[DFT-r2SCAN] Si at an Cu site in a-Cu50Zr50, arithmetic mean over sites (remark: this method missed its lab check; a learned potential made the glass; only 1 site gave a value; sites were chosen for an easy hop of the host's atom): activation energy offset from copper self-diffusion by vacancy hopping (migration energy difference minus vacancy binding energy) = 0.11 eV
[DFT-r2SCAN] Sb at an Cu site in a-Cu50Zr50, arithmetic mean over sites (remark: this method missed its lab check; a learned potential made the glass; only 1 site gave a value; sites were chosen for an easy hop of the host's atom): activation energy offset from copper self-diffusion by vacancy hopping (migration energy difference minus vacancy binding energy) = 0.06 eV